- GeHf2O6 in C2: AM05 (remark: doubtful: it includes the strain energy of another functional's geometry) E_f -2.72 eV atom⁻¹